Computed values

Q: What does r²SCAN give for a neutral Cu vacancy in CaLa2Cu2O6 in #139 (Cu-rich)?
A: The formation energy without structural relaxation is 2.58 eV.

Task: estimate the r²SCAN result for a neutral O vacancy in La2O2Te in #139 (O-rich).
Answer: formation energy without structural relaxation 6.90 eV and change in net magnetic moment 0.0 Bohr magnetons

Task: estimate the r²SCAN result for a neutral Ag vacancy in AgZnPO4 in #14 (Ag-rich).
Answer: formation energy without structural relaxation 1.59 eV

Q: What does r²SCAN give for a neutral Ag vacancy in YAgSi in #189 (Ag-rich)?
A: The formation energy without structural relaxation is 1.50 eV and the change in net magnetic moment is 0.0 Bohr magnetons.